{"formula": "the gas-phase reaction Sc(Me-amd)Cp2 → Sc(CH3)Cp2 + CH3NCNCH3", "case": "Me-amd: N,N'-dimethylacetamidinate", "xc": "RPBE//PBE0-D3(BJ)", "remark": "the same calculation in ωB97M-V missed its lab check on main-group barriers; a bond opens before this saddle, over an unknown barrier", "single-step activation enthalpy at 298 K [kJ/mol]": 214.8}
{"formula": "gas-phase reaction SiMe3(OiPr) → SiMe3(OH) + propene", "xc": "CCSD(T)//PBE0-D3(BJ)", "remark": "not checked against measurements", "single-step enthalpy barrier at 298 K [kJ/mol]": 263.0}
{"formula": "homogeneous gas-phase protolytic reaction between TiCl₄ and CH₃OH producing Ti(CH₃O)Cl₃ and HCl", "xc": "CCSD(T)//ωB97X-D3(BJ)", "remark": "the same calculation in ωB97M-V missed its lab check on activation energies; its basis overbinds saddles with such heavy atoms, so the barrier is probably too low", "enthalpy of activation at 298 K (singlet pathway, from separated reactants) [kJ/mol]": 21.0}
{"formula": "gas-phase reaction SiCl3OCH3 → SiHCl3 + HCHO", "xc": "ωB97M-V//PBE0-D3(BJ)", "remark": "this method missed its lab check on main-group barriers", "single-step activation enthalpy at 298 K [kJ/mol]": 338.6}
{"formula": "gas-phase reaction Ru(EtCp)(dmpd) + H2O → Ru(EtCp)(OH) + Hdmpd", "case": "dmpd: 2,4-dimethylpentadienyl", "xc": "ωB97M-V//PBE0-D3(BJ)", "remark": "not checked against measurements; the saddle lies below the separated products; the barrier from the reactants' complex may be much higher", "enthalpy of activation at 298 K (one step, relative to separated reactants) [kJ/mol]": 94.0, "single-step Gibbs energy of the transition state relative to separated reactants at 298 K and 1 bar [kJ/mol]": 141, "single-step Gibbs energy of the transition state relative to separated reactants at 500 K and 1 bar [kJ/mol]": 174, "single-step Gibbs energy of the transition state relative to separated reactants at 700 K and 1 bar [kJ/mol]": 206}
{"formula": "gas-phase reaction GaH2(NHtBu) → GaH2(NH2) + Me2C=CH2", "xc": "ωB97M(2)//PBE0-D3(BJ)", "remark": "not checked against measurements", "single-step enthalpy barrier at 298 K [kJ/mol]": 312.7}
{"formula": "bimolecular gas-phase exchange SiH₃N(CH₃)₂ + AlCl₃ → SiH₂ClN(CH₃)₂ + AlHCl₂", "xc": "r²SCAN-D4//ωB97X-D3(BJ)", "remark": "not checked against measurements; the saddle lies below the separated products", "enthalpy of activation at 298 K (singlet pathway, from separated reactants) [kJ/mol]": 11.0}
{"formula": "homogeneous gas-phase protolytic reaction between WOF₄ and HI producing WOF₃I and HF", "xc": "PW6B95-D3(BJ)//ωB97X-D3(BJ)", "remark": "the same calculation in ωB97M-V missed its lab check on activation energies", "enthalpy of activation at 298 K (singlet pathway, from separated reactants) [kJ/mol]": 57.6}
{"formula": "gas-phase reaction V(NMe2)4 + NH3 → V(NH2)(NMe2)3 + HNMe2", "xc": "PBE0-D3(BJ)", "remark": "not checked against measurements; the barrier from the reactants' complex may be much higher", "enthalpy of activation at 298 K (one step, relative to separated reactants) [kJ/mol]": 65.4, "entropy change from separated reactants to the transition state of one step (298 K, 1 bar) [J/(mol K)]": -165}
{"formula": "the gas-phase reaction GeH3(OEt) → GeH3(OH) + C2H4", "xc": "CCSD(T)//PBE0-D3(BJ)", "remark": "not checked against measurements", "single-step enthalpy barrier at 298 K [kJ/mol]": 265.4}
{"formula": "gas-phase ligand exchange via proton transfer NbF₅ + (CH₃)₃CNH₂ → Nb((CH₃)₃CNH)F₄ + HF", "xc": "ωB97M-V//ωB97X-D3(BJ)", "remark": "this method missed its lab check on activation energies; the saddle lies below the separated products", "enthalpy of activation at 298 K (singlet pathway, from separated reactants) [kJ/mol]": 33.2}
{"formula": "gas-phase abstraction Ni(acac)2 + CH3 → Ni(CH3C(O)CHC(CH2)O)(acac) + CH4", "case": "acac: acetylacetonate", "xc": "r²SCAN-D4//ωB97X-D3(BJ)", "remark": "the same calculation in ωB97M-V missed its lab check on activation energies; a ground state's spin is unsure", "ΔH‡(298 K) from separated reactants on the quartet surface [kJ/mol]": 21.4}